HSE06-D3(BJ)//r2SCAN+rVV10 run on Si(100)-(2×1) passivated with one H per dimer atom (two per dimer), etch step (*Si)2(*SiH)SiF + HF(g) + HF(g) → (*Si)2SiF2 + *SiH2 + HF(g) (HF breaking the Si-Si dimer bond, with a second HF as the proton's relay), A = 1.18 nm² per surface cell (remark: not checked against measurements; other bonds change too; the product probably lies well above its usual form) finished: energy of reaction between the separated reactants and the separated products = 0.54 eV